lithium indium tungstate (No. 15) / r2SCAN shifted to the HSE06 gap / zero-frequency electronic refractive index 2.13 / electronic contribution to the dielectric constant 4.53 / real part of the complex refractive index at 589 nm 2.19 / Δn(λ → ∞) 0.093 / Δn at 589 nm 0.101 / Abbe value 28
RuMnGe (No. 189) / DFT (r2SCAN) / bulk resistivity times mean free path along the axis where the product is largest 35.1 ×10⁻¹⁶ Ω m² / transport spin polarization 31 %
PtCuSr3O6 (No. 15) / DFT (r2SCAN) / average net Bader charge per Sr atom 1.59 e / average net Bader charge per Cu atom 1.05 e / average net Bader charge per Pt atom 1.47 e / average net Bader charge per O atom -1.22 e
ZrAsP (No. 129) / DFT (r2SCAN) / abs. cross section per particle volume (small sphere in water, 400–700 nm) 11 μm²/μm³ / abs. cross section per particle volume (small sphere in water, 700–1350 nm) 4.9 μm²/μm³
Al12InMg16 (No. 8) / DFT (r2SCAN) / bulk elastic modulus 54 GPa
TlRuP2O8 (No. 148) / DFT (r2SCAN) / principal component of the electric field gradient at the phosphorus site -4.88 ×10²¹ V/m² / asymmetry parameter η of the P EFG tensor 0.01
Ga2Zn6Au (No. 71) / DFT (r2SCAN) / Ga 4p electron count per atom (filled states) 3.5 / centre of gravity of the occupied Ga 4p states with respect to the Fermi energy -3.10 eV
CaRhPt2B (P4/mmm) / DFT (r2SCAN) / interband imaginary permittivity ε″ at 3 eV 10 / interband imaginary permittivity ε″ at 5 eV 5.3
GaRhY2 (No. 11) / DFT (r2SCAN) / nearest-neighbour Rh–Ga distance 2.68 Å / nearest-neighbour Y–Rh distance 2.90 Å
C16H12O5Zn (No. 13) / r2SCAN+rVV10 / average Bader volume of Zn 9.9 Å³ / average Bader volume of H 5.6 Å³ / average Bader volume of C 10.3 Å³ / average Bader volume of O 16.0 Å³
NpGa2InCl6 (No. 146) / r2SCAN+rVV10 / conduction-band effective mass along c 14 m_e
Mg3Zn3In8 (Immm) / DFT (r2SCAN) / cell volume per atom 22.8 Å³/atom
Sn2Ni4Mg3 (No. 164) / DFT (r2SCAN) / D(EF) with spin-orbit interaction 0.42 per eV per atom
Ga3CuBa (No. 63) / DFT (r2SCAN) / cell volume per atom 21.2 Å³/atom
P11I3 (No. 8) / r2SCAN+rVV10 / cell volume per atom 26.1 Å³/atom
AlAu3Ag7 (No. 156) / DFT (r2SCAN) / formation enthalpy -0.02 eV per atom
GdRbTe4 (No. 125) / r2SCAN+rVV10 / shear modulus G 19.0 GPa / tensile modulus 47.2 GPa / negative ratio of transverse to axial strain 0.24 / density ρ 5.90 g/cc / K 28.5 GPa / universal anisotropy 1.3
YCo4Ge (Cmmm) / DFT (r2SCAN) / dNN(Co–Co) 2.41 Å / nearest-neighbour Co–Ge distance 2.54 Å / nearest-neighbour Y–Co distance 2.80 Å
ordered W0.4Mo0.6 (No. 139) / DFT (r2SCAN) / shear modulus G 141 GPa / tensile modulus 364 GPa / negative ratio of transverse to axial strain 0.29 / density ρ 13.8 g/cc / K 292 GPa / universal anisotropy 0.12
Al2Pt8Ta (No. 12) / DFT (r2SCAN) / formation enthalpy -0.73 eV per atom
MgZnGa5 (P4/mmm) / DFT (r2SCAN) / cell volume per atom 18.0 Å³/atom
Ti8ON7 (No. 225) / DFT (r2SCAN) / average Bader volume of Ti 7.8 Å³ / average Bader volume of O 11.1 Å³ / average Bader volume of N 11.3 Å³
AmAl4Pr3O12 (No. 5) / DFT (r2SCAN) / local magnetic moment on Am excluding 4f moments 5.51 μ_B
Ca2CoO4 (P21/c) / r2SCAN+U / Co 3d electron count per atom (filled states) 6.7 / occupied Co 3d band centre relative to the VBM -5.02 eV / O 2p electron count per atom (filled states) 5.2 / occupied O 2p band centre relative to the VBM -1.99 eV
KHgSbTe3 (Cmc21) / r2SCAN+rVV10 / nearest-neighbour Hg–Te distance 2.79 Å / nearest-neighbour Sb–Te distance 2.92 Å / nearest-neighbour K–Te distance 3.56 Å
Sn2InAg5 (No. 139) / DFT (r2SCAN) / electronic density of states at the Fermi level N(EF) 0.31 per eV per atom
Ga2Cu3Y (No. 65) / DFT (r2SCAN) / single-crystal elastic constant C11 196 GPa / single-crystal elastic constant C12 75.6 GPa / single-crystal elastic constant C13 61.2 GPa / single-crystal elastic constant C22 188 GPa / single-crystal elastic constant C23 78.8 GPa / single-crystal elastic constant C33 230 GPa
BaCu8P4 (I4/m) / DFT (r2SCAN) / L* (CIELAB colour) 69 / colour parameter a* -1 / CIE b* -3 / chroma C* 3
ZrY3P4 (No. 65) / DFT (r2SCAN) / reflectance at 450 nm 39 % / reflectance at 550 nm 38 % / reflectance at 633 nm 35 % / reflectance at 650 nm 34 %
Zn3Au2 (No. 43) / DFT (r2SCAN) / reflectance at 450 nm 76 % / reflectance at 550 nm 74 % / reflectance at 633 nm 72 % / reflectance at 650 nm 72 %
Ni6MgLa12 (No. 204) / DFT (r2SCAN) / interband imaginary permittivity ε″ at 0.5 eV 91 / interband imaginary permittivity ε″ at 0.75 eV 62 / interband imaginary permittivity ε″ at 1 eV 49 / interband imaginary permittivity ε″ at 1.25 eV 36 / interband imaginary permittivity ε″ at 1.5 eV 27 / interband imaginary permittivity ε″ at 2 eV 16
CaLaInAl (F-43m) / DFT (r2SCAN) / electronic density of states at the Fermi level N(EF) 0.60 per eV per atom